DFT results

| formula | symmetry | system | theory | calculated smallest direct gap [eV] | measured |
|---|---|---|---|---|---|
| K4ZnP2 | C2221, #20 | +4.5% biaxial strain in the (001) plane | RPBE | 1.139 | - |
| karrooite (MgTi2O5) | Cmcm, #63 | - | TPSS | 2.953 | band gap = 3.6 eV (298 K) |
| SrAg4PbO4 | C2, #5 | -1.5% biaxial strain in the (010) plane | r2SCAN | 2.274 | - |
| TiO2 | P3221, #154 | +0.75% biaxial strain in the (0001) plane | LDA | 3.735 | unstrained TiO2 (anatase, I41/amd): smallest direct gap = 3.5 eV |
| ordered Cd0.25Hg0.25Zn0.5S | Cm, #8 | at 6 GPa | LAK | 1.818 | - |
| ZrS2 | P-3m1, #164 | on the lattice of TiS2 | r2SCAN+rVV10 | 1.066 | - |
| AuCo4GaS8 | F-43m, #216 | - | B3LYP | 1.968 | - |
| ordered Cd0.5Hg0.25Zn0.25S | P3m1, #156 | - | GW (G0W0@PBE) | 1.272 | - |